According to HSE06 ΔSCF on r²SCAN+rVV10 geometries, a surface Hf atom (bonded to 4 F and 4 O, and to N of the adsorbate; 2.5 Å below the adsorbate-free surface's top heavy atom) beside intact adsorbed benzotriazole on fluorinated (-111) surface of monoclinic HfO2 with 18.3 F atoms per nm² (adsorption density 0.76 nm⁻²) (remark: its lab check passed, but had no case like this; the surface is metastable, as it has a lower form; its calibration, in a metal, may not carry over; a bond of the surface opens; less sure for a transition metal in a compound) has a Hf 4f7/2 binding energy (referenced to the vacuum level of the adsorbate-free surface, calibrated to one measured line) of 24.99 eV.